{"compound": "Ru4Rh2CoCuAl8", "space_group": "Cmmm, No. 65", "method": "vdW-DF-C09", "electronic density of states near the Fermi level (within about 0.4 eV) [states/eV per atom]": 0.392}
{"compound": "Li6NI3", "space_group": "I4/m", "method": "PBEsol+D3(BJ)", "electron effective mass m* [m_0]": 0.38}